ZrNiCuAl (space group No. 216) was studied in r²SCAN, where its color coordinate L* equals 70, its a* value equals 6, its b* coordinate in CIELAB colour space equals -4 and its CIELAB chroma C* equals 7.

Within r²SCAN, ZrBe2 (space group P6/mmm) is found to have an ε_2^inter(0.5 eV) of 16, an ε_2^inter(0.75 eV) of 21, an ε_2^inter(1 eV) of 36, an ε_2^inter(1.25 eV) of 32, an ε_2^inter(1.5 eV) of 19 and an ε_2^inter(2 eV) of 11.

Within r²SCAN, La4Si2Sb (space group No. 122) is found to have a n(La 5d) per atom summed over filled states of 2.1, a band center ε_5d − E_F of occupied La states of -2.08 eV, a n(La 4f) per atom summed over filled states of 0.1, a band center ε_4f − E_F of occupied La states of -1.47 eV, a n(Si 3p) per atom summed over filled states of 3.0 and a band center ε_3p − E_F of occupied Si states of -1.55 eV.

Within r²SCAN, BaCaPt2Ga4 (space group No. 38) is found to have a D(E_F) with spin-orbit interaction of 0.41 per eV per atom.

RbAg2NbCl8 (space group No. 2) was studied in r2SCAN+rVV10 shifted to the HSE06 gap, where its theoretical blueshift of the absorption onset from the bandgap equals 0.01 eV, its lowest photon energy with direct absorption coefficient α_dir ≥ 10 μm⁻¹ equals 1.54 eV, its direct-transition absorption coefficient α(589 nm) equals 9.5 per μm and its photovoltaic efficiency limit of a 0.5 μm film from direct optical transitions equals 31.3 %.

Within r²SCAN, ZrBeCd (space group No. 63) is found to have an absorptive part ε_2 of the interband dielectric function averaged from 800 to 2500 nm of 26.

Gd(NO3)(OH)2 (space group No. 4) was studied in r2SCAN+rVV10 shifted to the HSE06 gap, where its zero-frequency electronic refractive index equals 1.77, its electronic contribution to the dielectric constant equals 3.13, its index of refraction at 589 nm equals 1.79, its long-wavelength Δn equals 0.145, its birefringence at a wavelength of 589 nm equals 0.154 and its constringence equals 46.

Ti12NbSn3 (space group No. 47) was studied in r²SCAN, where its total spin magnetic moment with spin-orbit coupling equals 5.60 μB per formula unit.

Within HSE, BaCu2F6 (space group No. 11) is found to have a theoretical smallest direct band-gap energy E_g,dir of 4.76 eV.

Y3Pt4 (space group R-3) was studied in r²SCAN, where its elastic constant C11 equals 156 GPa, its elastic constant C12 equals 102 GPa, its elastic constant C13 equals 97.3 GPa, its elastic constant C33 equals 200 GPa, its elastic constant C44 equals 35.7 GPa and its elastic constant C14 equals 1.3 GPa.

Cs3Tb2Br9 (space group No. 167) was studied in HSE (remark: 4f levels left out), where its theoretical smallest direct band-gap energy E_g,dir equals 5.11 eV.

Within r²SCAN, MgRhAu2 (space group No. 123) is found to have an ε_2^inter(3 eV) of 11 and an ε_2^inter(5 eV) of 5.3.

Ba2MnTiO6 (space group No. 225) was studied in r2SCAN+U, where its T_MF equals 21 K, its Weiss temperature θ_W equals -100 K, its energy span of the magnon dispersion equals 10 meV, its maximum spin-wave velocity equals 7.2 km s⁻¹ and its lowest spin-wave speed c_min equals 0.79 km s⁻¹.

Within r2SCAN shifted to the HSE06 gap, SrO2 (strontium dioxide) (space group No. 62) is found to have a lowest photon energy with direct absorption coefficient α_dir ≥ 1 μm⁻¹ of 4.40 eV, a theoretical blueshift of the absorption onset from the bandgap of 0.15 eV, a lowest photon energy with direct absorption coefficient α_dir ≥ 10 μm⁻¹ of 7.26 eV, a direct-transition absorption coefficient α(589 nm) of 0.00 per μm and a photovoltaic efficiency limit of a 0.5 μm film from direct optical transitions of 0.0 %.

Within r2SCAN+rVV10, NaHgAuSe2 (space group Pccm) is found to have an E_form of -0.48 eV per atom.

Tl2Sn3I8 (space group C2/m) was studied in r2SCAN+rVV10, where its n(Tl 6s) per atom summed over filled states equals 2.0, its centre of gravity of the occupied Tl 6s states with respect to the top of the valence band equals -4.51 eV, its n(Tl 6p) per atom summed over filled states equals 0.9, its n(Sn 5s) per atom summed over filled states equals 2.0, its centre of gravity of the occupied Sn 5s states with respect to the top of the valence band equals -5.46 eV and its n(Sn 5p) per atom summed over filled states equals 1.7.